Simulation summary

At the DFT-PBEsol level, PtAgCuAl (#216) shows an electronic density of states near the Fermi level (within about 0.2 eV) of 0.312 states/eV per atom and an average band velocity magnitude at EF of 10.82 10⁵ m/s.

At the PBEsol+D3(BJ) level, InGa2Bi3 (#119) (under biaxial strain of +3% in the (001) plane, other dimensions fixed) shows an electronic density of states near the Fermi level (within about 0.2 eV) of 0.162 states/eV per atom.

At the DFT-PBE level, Ru2RhNi (P2/m) (at 5 GPa) shows an electronic density of states near the Fermi level (within about 0.2 eV) of 1.284 states/eV per atom and an average band velocity magnitude at EF of 3.662 10⁵ m/s.

According to revTPSS, Mg2AgSn2 (#141) (at the lattice parameters of Li2AgSn2) has an electronic density of states near the Fermi level (within about 0.2 eV) of 0.383 states/eV per atom.

According to DFT-PBE, Sc5N4P (#87) ((001) plane strained biaxially by +0.75%) has an electronic density of states near the Fermi level (within about 0.2 eV) of 0.063 states/eV per atom, a ΔE vs. the undeformed cell of 1.576 meV/atom and an average in-plane normal stress (+ tensile, − compressive) of 2.733 GPa.

At the DFT (LDA) level, TiMo2Si6 (#21) shows an electronic density of states near the Fermi level (within about 0.2 eV) of 0.387 states/eV per atom.

At the DFT-PBEsol level, TiIrO4 (#65) (uniaxial strain ε = +1% along [001]) shows an electronic density of states near the Fermi level (within about 0.2 eV) of 0.371 states/eV per atom, a ΔE vs. the undeformed cell of 1.330 meV/atom and a uniaxial stress σ (positive in tension) of 4.010 GPa.

At the SCAN level, NaAsTe2 (#127) shows an electronic density of states near the Fermi level (within about 0.2 eV) of 0.699 states/eV per atom.

According to DFT (LDA), NiCu5Al2 (#166) (under biaxial strain of -3% in the (11-20) plane, other dimensions fixed) has an electronic density of states near the Fermi level (within about 0.2 eV) of 0.298 states/eV per atom.

According to DFT-PBEsol, NbMoN2 (#156) ([1-100]–[0001] shear strain: +1.5%) has an electronic density of states near the Fermi level (within about 0.2 eV) of 0.323 states/eV per atom.

According to revPBE, Cr3NbN4 (P4/mmm) (on the lattice of Ti3NbN4) has an electronic density of states near the Fermi level (within about 0.2 eV) of 0.363 states/eV per atom, a spin polarization P close to the Fermi level of 20.49 % and a largest on-site spin moment of 2.815 Bohr magnetons.

According to DFT-PBEsol, Au2Pt (P63/mmc) has an electronic density of states near the Fermi level (within about 0.2 eV) of 0.503 states/eV per atom.